formula & system & theory & remark & electric quadrupole coupling constant C_Q of the O-17 nucleus [MHz] \\
\hline
a-InGaZnO$_4$ cooled at a rate of 3 × 10¹² K/s & O atom (bonded to 3 Ga; 3.74 Å from the defect) at interstitial H (charge -1; as a hydroxyl; nearest metals Ga at 2.4 Å, In at 2.4 Å, Zn at 2.4 Å, In at 2.7 Å and Ga at 3.4 Å) & HSE06 on r²SCAN geometries & such values missed their lab check; a learned potential made the glass; metals trap two of the electrons, and in HSE06 such forms are almost never as stable as charge +1; includes a lasting rearrangement of the glass & 4.93 \\